DFT results

The etch step *RuO + *Cl → RuOCl(g) (the Ru is an adatom, and takes Cl from the terrace) on Ru(0001) with a terrace Cl coverage of 1.0 nm⁻² (1.01 nm² surface cell) was studied in r2SCAN+rVV10, where its zero-point correction to the activation barrier equals -0.02 eV.

a slab model of the orthorhombic Pca21 HfO2 (110) surface (free-standing, 8 cation layers) (P ∥ c, 1 NH3(ads) per face, 36 Å² cell) was studied in one-shot HSE06 on r2SCAN+rVV10 orbitals and geometries (remark: not checked against measurements; sensitive to the arrangement of H), where its IE shift vs. bare film (from bulk E_v, avg. of both faces) equals 0.09 eV.